HSE06 hybrid DFT gives a neutral Sn_In center in In2SnBr2I2 (#2) (35-atom cell) (remark: doubtful) a net spin moment of the cell of 0.250 μB and a largest spin moment on one atom of 0.035 μB.
rVV10 gives a two-dimensional structure of NbPo2H (#160) (1 layer) a theoretical smallest direct gap of 1.396 eV.